Simulation summary

formula & symmetry & system & functional & remark & isotropic ⁷⁵As hyperfine coupling a [MHz] & axial ⁷⁵As hyperfine coupling b (A∥ = a + 2b) [MHz] \\
\hline
zinc-blende GaAs & F-43m & As on Ga's site next to a vacancy of Ga, charge 0, spin 1/2, about C1 symmetry, nucleus: As with 3 Ga at 2.41 to 2.45 Å, 3.67 Å from the atom with the most spin & PBEsol on HSE06 geometries & probably depends on the cell's size; the isotropic part lacks core polarization; in a test radical the isotropic part was over 25% off the all-electron value & 98.3 & 18.5 \\